First-principles data

zincite (zinc oxide), arsenic-for-zinc substitution, charge +2, spin 1/2, about C3v symmetry, nucleus: Zn with 4 O at 1.96 to 2.03 Å, 5.13 Å from the atom with the most spin by r2SCAN on HSE06 geometries (remark: this charge is never the stable one; the isotropic part lacks core polarization) → isotropic part of the zinc-67 hyperfine coupling 3.73 MHz, ⁶⁷Zn dipolar hyperfine coupling T (A∥ = a_iso + 2T) 0.26 MHz